Within DFT-r2SCAN, the point defect Cd_Ge in alpha-quartz germanium dioxide is found to have a Bader charge of the Cd atom (defect charge +4) of 1.42 e, a Bader charge of the Cd atom (defect charge +3) of 1.34 e, a Bader charge of the Cd atom (defect charge +2) of 1.36 e, a Bader charge of the Cd atom (defect charge 0) of 1.35 e and a Bader charge of the Cd atom (defect charge -2) of 1.32 e. Within DFT-r2SCAN, the point defect Cd_Y in rhombohedral yttrium oxyfluoride (remark: this charge state isn't settled) is found to have a Bader charge of the Cd atom (defect charge +2) of 1.43 e. Within DFT-r2SCAN, the point defect Cd_Sc in Al7N8Sc in Cm, monoclinic (ordered phase of the alloy) (remark: this charge state isn't settled) is found to have a Bader charge of the Cd atom (defect charge +1) of 1.03 e.